Calculated properties

Compound & Case & Theory & Remark & Result \\
\hline
gas-phase dissociative ionization e⁻ + Ti(NMe2)(OH)2 → Ti(NMe2)(OH)⁺ + OH + 2 e⁻ & - & PBE0-D3(BJ)//ωB97X-D3(BJ) & not checked against measurements & thermodynamic energy threshold E$_{thr}$ at 0 K 11.28 eV \\
C at the (10$\bar{1}$1)[1$\bar{2}$10] symmetric tilt grain boundary in hcp Ru & interstitial occupancy, solute areal density of 1.52×10¹⁴ cm⁻² & r2SCAN + Landauer transport & this method missed its lab check on pure metals' clean boundaries; may not be converged & solute-induced increase in specific grain boundary resistance 0.122 fΩ m²; Sharvin-corrected specific resistance 0.407 fΩ m²; average electron reflection coefficient 39.8 %; conductance per area from the Landauer formula 0.9782 ×10¹⁵ S/m² \\